orthorhombic MgNi2P (magnesium nickel phosphide) (Pnma, #62), ε_[001] = +0.5%, uniaxial; PBEsol; longest distance from Ni to its first shell of neighbours 2.833 Å; mean transverse strain -0.148 %
orthorhombic MnCoPtNi intermetallic (Pmm2, #25), under biaxial strain of +1% in the (100) plane; PBEsol; longest distance from Ni to its first shell of neighbours 2.689 Å; strain normal to the (100) plane -0.581 %
orthorhombic Rh2Co4Ni intermetallic (Imm2, #44); PBE; longest distance from Ni to its first shell of neighbours 2.780 Å
monoclinic Pd2NiPtGe4 (palladium nickel platinum germanide) (Pm, #6), under biaxial strain of -1.5% in the (100) plane; PBEsol; longest distance from Ni to its first shell of neighbours 2.515 Å; strain normal to the (100) plane 1.656 %
orthorhombic FeCoNi2 intermetallic (Pmm2, #25), ε_[001] = -1%, uniaxial; PBE; longest distance from Ni to its first shell of neighbours 2.564 Å; mean transverse strain 0.291 %
orthorhombic Co7Ni intermetallic (Pmm2, #25); r²SCAN; longest distance from Ni to its first shell of neighbours 2.474 Å
orthorhombic PtNiSi2 (platinum nickel silicide) (Pmn21, #31), under biaxial strain of -3.6% in the (010) plane; PBE; longest distance from Ni to its first shell of neighbours 2.936 Å; strain normal to the (010) plane 4.093 %
orthorhombic TiNiSi; PBEsol; longest distance from Ni to its first shell of neighbours 2.867 Å
Co3Pd4Ni3 (Cm), -1.6% uniaxial strain along [100]; PBEsol; longest distance from Ni to its first shell of neighbours 2.780 Å; mean transverse strain 0.698 %
orthorhombic CoNiGeSi (Pmm2, #25); PBEsol; longest distance from Ni to its first shell of neighbours 2.379 Å
monoclinic LiNiP2O7 (C2, #5), under biaxial strain of +0.8% in the (100) plane; r²SCAN; longest distance from Ni to its first shell of neighbours 2.120 Å; strain normal to the (100) plane -0.506 %
orthorhombic PdNiSi2 (palladium nickel silicide) (Pmc21, #26), under biaxial strain of +3% in the (100) plane; PBEsol; longest distance from Ni to its first shell of neighbours 2.421 Å; strain normal to the (100) plane -5.142 %
monoclinic ordered Zr0.5Ti0.5NiSi2 (Pm, #6), under biaxial strain of +1.5% in the (010) plane; LDA; longest distance from Ni to its first shell of neighbours 2.620 Å; strain normal to the (010) plane -1.170 %
monoclinic Ir3Ni3Cd8 intermetallic (C2/m, #12), under biaxial strain of +0.8% in the (010) plane; PBE; longest distance from Ni to its first shell of neighbours 3.221 Å; strain normal to the (010) plane -0.882 %
monoclinic Fe3CoNi2 intermetallic (C2/m, #12), under biaxial strain of +3% in the (001) plane; PBE; longest distance from Ni to its first shell of neighbours 2.596 Å; strain normal to the (001) plane -3.670 %
orthorhombic Co3NiSi8 (cobalt nickel silicide) (Pmmm, #47), ε_[100] = +4.5%, uniaxial; PBE; longest distance from Ni to its first shell of neighbours 2.369 Å; mean transverse strain -1.172 %
orthorhombic nickel germanide; PBE; longest distance from Ni to its first shell of neighbours 2.824 Å
monoclinic ordered Ta0.5Nb0.5NiAl2 (Cm, #8), under biaxial strain of +2.25% in the (001) plane; PBEsol; longest distance from Ni to its first shell of neighbours 2.939 Å; strain normal to the (001) plane -2.997 %
monoclinic RuNi3Ge3Si (Pm, #6), under biaxial strain of +2.4% in the (001) plane; PBEsol; longest distance from Ni to its first shell of neighbours 2.938 Å; strain normal to the (001) plane -2.242 %
Ni8Ge3Si (Imm2), at 6 GPa; PBEsol; longest distance from Ni to its first shell of neighbours 2.624 Å; change in volume -2.708 %
orthorhombic MnFe2Pt4Ni5 intermetallic (Pmm2, #25), ε_[100] = +1.5%, uniaxial; PBEsol; longest distance from Ni to its first shell of neighbours 2.719 Å; mean transverse strain -0.534 %
monoclinic PtPd2NiSi4 (platinum palladium nickel silicide) (Pm, #6), under biaxial strain of -1.5% in the (001) plane; PBE; longest distance from Ni to its first shell of neighbours 2.469 Å; strain normal to the (001) plane 1.672 %
orthorhombic dinickel silicide (Pnma, #62); PBEsol; longest distance from Ni to its first shell of neighbours 2.680 Å
orthorhombic CoNiGe2 (cobalt nickel germanide) (Pmc21, #26), under biaxial strain of +1% in the (100) plane; PBE; longest distance from Ni to its first shell of neighbours 2.893 Å; strain normal to the (100) plane -1.586 %